{"formula": "ScIrSi", "sg": "Pnma, #62", "xc": "Meep, on r2SCAN", "wire-grid extinction ratio (ER) at λ = 365 nm [dB]": 33.0, "WGP transmission T (λ = 365 nm) [%]": 64}
{"formula": "Cu2TiO4", "sg": "P4122", "xc": "a learned potential, on a structure that the potential relaxed and DFT didn't", "volume after relaxation with a machine-learning interatomic potential instead of DFT [Å^3/atom]": 10.43, "MLFF formation energy E_form of the MLFF-optimised structure without DFT re-optimisation [eV per atom]": -1.739, "energy relative to competing phases from a machine-learning potential, on a geometry optimized with the potential but not with DFT [meV per atom]": 97}
{"formula": "Ba2RuC18H18Cl6", "sg": "P-1, #2", "xc": "r2SCAN+rVV10", "average volume per atom [Å^3/atom]": 11.6}
{"formula": "LiCuInI3", "sg": "Cmcm, #63", "xc": "vdW-DF3-opt2", "formation enthalpy [eV per atom]": -0.61}
{"formula": "B2P2O7F2", "sg": "P3, #143", "xc": "r2SCAN", "static relative permittivity": 4.4}
{"formula": "Be2GeO4", "sg": "R-3, #148", "xc": "r2SCAN, Reuss's bound at 300 K", "bulk modulus (Reuss bound) at room temperature calculated with r²SCAN [GPa]": 168.5}
{"formula": "Ba5Bi6O18", "sg": "P1, #1", "xc": "r2SCAN", "reflectance contrast between polarisations at 633 nm [points]": 7, "mean imaginary relative permittivity ε″ due to interband transitions in the 800–2500 nm range": 4.8, "average C_abs/V of a small sphere in water (λ = 700–1350 nm) [μm² per μm³]": 16.5, "average C_abs/V of a small sphere in water (λ = 400–700 nm) [μm² per μm³]": 8.6}
{"formula": "K3Cu7O5", "sg": "P-62c, #190", "case": "temperature: 300", "xc": "Boltzmann equation in PET-MAD, on a structure that the potential relaxed and DFT didn't", "average κL at room temperature (MLIP, BTE) [W/m·K]": 1.23, "maximum directional lattice thermal conductivity κ_lat at room temperature (BTE with MLIP force constants) [W/m·K]": 1.35, "smallest eigenvalue of κ_lat (ML potential, phonon BTE, T = 300 K) [W/m·K]": 0.99, "anisotropy factor κ_lat(max)/κ_lat(min) at room temperature from the BTE with MLIP force constants": 1.36, "mean lattice contribution to the thermal conductivity at room temperature with all elements monoisotopic (Boltzmann equation, machine-learnt potential) [W/m·K]": 1.24, "MLIP-predicted mean relative line width of the phonon modes at room temperature from the Peierls-Boltzmann equation [%]": 4.31}
{"formula": "AuBSe2(010) surface", "sg": "Pna21, #33", "xc": "r2SCAN", "remark": "perhaps lowered by a distortion", "surface energy [J/m^2]": 0.09}
{"formula": "Mg2TiO3", "sg": "R-3m, #166", "xc": "HSE06", "calculated Eg (direct) [eV]": 1.15}
{"formula": "LiSrFeAs2", "sg": "Cccm, #66", "xc": "r2SCAN", "ρ_calc [g/cc]": 4.78, "E_coh per atom [eV per atom]": 3.59, "N(EF) [per eV per atom]": 0.023}
{"formula": "PbSnTe2", "sg": "R-3m", "xc": "HSE06", "calculated Eg (direct) [eV]": 0.66}
{"formula": "GeCl3", "sg": "R-3c, #167", "xc": "r2SCAN", "current spin polarization (I_maj − I_min)/(I_maj + I_min) [%]": 0.00, "lowest intraband plasma frequency over all polarization directions [eV]": 2.34, "highest Drude plasma frequency along any direction [eV]": 2.58, "bulk resistivity times mean free path, ρ0λ [10⁻¹⁶ Ω m²]": 33.3, "ρλ figure of merit along the optimum axis [10⁻¹⁶ Ω m²]": 28.2, "ρ0λ along the worst transport axis [10⁻¹⁶ Ω m²]": 36.6}
{"formula": "Al2CS", "sg": "I-42d, #122", "xc": "HSE06", "total magnetic moment per atom [Bohr magnetons per atom]": 0.00}
{"formula": "ScGa(BO3)2", "sg": "R-3, #148", "case": "temperature: 300", "xc": "HSE06", "c-axis lattice thermal conductivity at room temperature from the Boltzmann transport equation with HSE06 [W/m·K]": 12.31}
{"formula": "LiIn2Al3S8", "sg": "Imm2", "xc": "r2SCAN+rVV10", "total magnetic moment per atom [Bohr magnetons per atom]": 0.00}